Calculated properties

1. HgMg3Te4 [Amm2], -1% uniaxial strain along [001]: CAM-B3LYP computed smallest direct gap 4.214 eV